## solid Ga(C9H16NO2)3 (C9H16NO2 has SMILES CCOCCN=C(C)C=C(C)[O-]), molecular crystal, space group P21/c, 4 formula units per primitive cell
rev-vdW-DF2 results
mean Ga-O bond length: 1.998 Å
mean Ga-N bond length: 2.080 Å
shortest intermolecular H-H contact: 2.13 Å
shortest intermolecular O-H contact: 2.44 Å
shortest intermolecular C-H contact: 2.73 Å